DFT results

compound & space group & case & method & remark & result \\
\hline
Ru4 V5 W1 (1 1 0) & P4/mmm, #123 & 8.5 Å slab & DFT-HSE06 & - & work function 4.80 eV \\
Au1 Co2 Zr2 & P4/mbm, #127 & neutral vacancy on the zirconium sublattice, 30-site supercell & DFT-HSE06 & doubtful: the cells may be in different spin or electronic states, so their differences needn't come from the stated change & density of states within about 0.4 eV of the Fermi level 0.457 states/eV per atom; net spin moment of the cell 11.39 μB \\
Al1 Lu2 O6 Sc1 & R3, #146 & hafnium dopant on a scandium site, 1/4 substitution & DFT-PBEsol & - & net spin moment of the cell 1 μB; largest spin moment on one atom 0.093 μB \\
BaSrPt8B2 & P6/mmm & neutral Ba interstitial, 36-atom cell & DFT-r2SCAN & doubtful: a label or description may not fit the structure that was computed & density of states within about 0.4 eV of the Fermi level 0.415 states/eV per atom \\